Calculated properties

[r2SCAN] PbSnS2 (010) in Amm2, 10.2 Å thick layer: conduction band minimum below the vacuum level = 3.80 eV
[WC] SnSiO4 (010) in P2_12_12, 4.9 Å thick layer: conduction band minimum below the vacuum level = 4.94 eV